{"compound": "BaVMo2O8", "space_group": "P-3m1, trigonal", "method": "r2SCAN+U", "volume [Å³/atom]": 17}